First-principles data

fcc actinium(110) surface, film thickness 11.7 Å
functional: DFT-r2SCAN
remark: doubtful
density of states within about 0.2 eV of the Fermi level: 1.610 states/eV per atom

indium monoantimonide in P4/nmm, 2D form, 4 layers thick
functional: PBE+D3(BJ)
remark: doubtful: the k-mesh, or the interpolation on it, may be too coarse
density of states within about 0.2 eV of the Fermi level: 0.212 states/eV per atom

LaGaAl, (100) film, about 13 Å thick (on the ordered crystal's own axes), with In for the outermost Al
functional: DFT-PBE
density of states within about 0.2 eV of the Fermi level: 0.960 states/eV per atom

PdNi2 in P-3m1
functional: DFT-PBE
density of states within about 0.2 eV of the Fermi level: 1.693 states/eV per atom
mean Fermi velocity: 2.491 10⁵ m/s
spin polarisation near the Fermi level: -77.17 %
shear modulus (Hill average): 75.92 GPa
Young's modulus (Hill average): 199.7 GPa
elastic constant C11: 295.1 GPa

indium metal, (10-11)-oriented film, ≈12 Å thick, In → Sn substitution at the outermost In sites
functional: PBE+rVV10L
density of states within about 0.2 eV of the Fermi level: 0.470 states/eV per atom

YAuPb(110) surface in F-43m, film thickness 9.5 Å
functional: DFT-PBEsol
density of states within about 0.2 eV of the Fermi level: 0.487 states/eV per atom

r-TiAl2(001) surface, film thickness 12.0 Å
functional: DFT-PBE
density of states within about 0.2 eV of the Fermi level: 0.489 states/eV per atom

Hf4CN in Cmmm
functional: DFT-PBEsol
density of states within about 0.2 eV of the Fermi level: 0.463 states/eV per atom

TiNbO4, (010)-oriented film, ~10 Å thick ({110} of the parent tetragonal lattice)
functional: DFT (LDA)
density of states within about 0.2 eV of the Fermi level: 0.554 states/eV per atom

nickel disilicide, (111)-oriented film, roughly 9 angstroms thick
functional: DFT (LDA)
density of states within about 0.2 eV of the Fermi level: 0.330 states/eV per atom

TiGa3(111) surface in Pm-3m, film thickness 6.8 Å
functional: WC
density of states within about 0.2 eV of the Fermi level: 0.562 states/eV per atom

Fe2PtPd(110) surface in Pmmm, film thickness 8.7 Å
functional: WC
density of states within about 0.2 eV of the Fermi level: 0.876 states/eV per atom
spin polarisation near the Fermi level: -61.62 %
largest spin moment on one atom: 3.094 μB

C49 titanium disilicide(100) surface in Cmcm, film thickness 7.0 Å
functional: DFT-PBE
density of states within about 0.2 eV of the Fermi level: 0.594 states/eV per atom

CaBe2Ge2 in P4/nmm
functional: rSCAN
density of states within about 0.2 eV of the Fermi level: 0.150 states/eV per atom

LiTi2O4 in Imm2, (010) surface, 6.0 Å film
functional: DFT-PBEsol
remark: doubtful
density of states within about 0.2 eV of the Fermi level: 0.246 states/eV per atom

ZrSnS2Se2 in P2/m, 2D form, layer count 1
functional: PBE+rVV10L
remark: doubtful
density of states within about 0.2 eV of the Fermi level: 0.132 states/eV per atom

metallic silver, (001)-oriented film, ≈10 Å thick, Ag → Fe substitution at the outermost Ag sites
functional: DFT-r2SCAN
density of states within about 0.2 eV of the Fermi level: 0.831 states/eV per atom
spin polarisation near the Fermi level: -67.12 %
largest spin moment on one atom: 3.306 μB

face-centered cubic gold
functional: revPBE
density of states within about 0.2 eV of the Fermi level: 0.278 states/eV per atom
mean Fermi velocity: 13.63 10⁵ m/s

CsTaTe3(10-10) surface in P6_3/mmc, film thickness 13.8 Å
functional: WC
density of states within about 0.2 eV of the Fermi level: 0.398 states/eV per atom

SnCuO2 in P4mm, 2D form, 2 layers thick
functional: DFT (LDA)
remark: doubtful
density of states within about 0.2 eV of the Fermi level: 0.332 states/eV per atom

FeSb2 in Pnnm, (001) surface, 4.7 Å film
functional: DFT-PBEsol
remark: doubtful
density of states within about 0.2 eV of the Fermi level: 1.177 states/eV per atom

RuCoPtNi in P4mm
functional: DFT-r2SCAN
density of states within about 0.2 eV of the Fermi level: 0.937 states/eV per atom
mean Fermi velocity: 3.341 10⁵ m/s
spin polarisation near the Fermi level: -22.12 %
largest spin moment on one atom: 1.870 μB

TaWS4 in Pmma, 2D form, layer count 1
functional: r2SCAN+SOC
density of states within about 0.2 eV of the Fermi level: 0.376 states/eV per atom

WNbO4(010) surface in Cmmm, film thickness 14.1 Å
functional: optB88-vdW
density of states within about 0.2 eV of the Fermi level: 0.464 states/eV per atom

Fe2CoNi(100) surface in I4/mmm, film thickness 3.6 Å
functional: DFT-PBE
density of states within about 0.2 eV of the Fermi level: 1.270 states/eV per atom
spin polarisation near the Fermi level: -72.96 %
largest spin moment on one atom: 2.967 μB

ZrWC2, (11-20)-oriented film, thickness ≈ 9 Å, indices referred to the ordered cell
functional: DFT-r2SCAN
density of states within about 0.2 eV of the Fermi level: 0.441 states/eV per atom

copper, (110)-oriented film, ≈10 Å thick, Cu → Ni substitution at the outermost Cu sites
functional: DFT-PBEsol
remark: doubtful
density of states within about 0.2 eV of the Fermi level: 0.940 states/eV per atom
largest spin moment on one atom: 0.000 μB
spin polarisation near the Fermi level: -49.13 %

PtNiAl2(110) surface in Pmmm, film thickness 10.6 Å
functional: DFT-PBEsol
remark: doubtful
density of states within about 0.2 eV of the Fermi level: 0.421 states/eV per atom

α-titanium(II) oxide(010) surface, film thickness 4.1 Å
functional: DFT (LDA)
density of states within about 0.2 eV of the Fermi level: 0.518 states/eV per atom

beta-manganese(IV) oxide in P4_2/mnm
functional: PW91
remark: not the ground state; doubtful
density of states within about 0.2 eV of the Fermi level: 0.161 states/eV per atom
spin polarisation near the Fermi level: 95.98 %

CoCu in P-6m2
functional: DFT-PBEsol
density of states within about 0.2 eV of the Fermi level: 1.035 states/eV per atom
mean Fermi velocity: 3.121 10⁵ m/s
spin polarisation near the Fermi level: -67.29 %
largest spin moment on one atom: 1.619 μB
shear modulus (Hill average): 72.78 GPa
Young's modulus (Hill average): 194.2 GPa

WMoSi4(100) surface in C2/m, film thickness 15.7 Å
functional: DFT-PBEsol
density of states within about 0.2 eV of the Fermi level: 0.324 states/eV per atom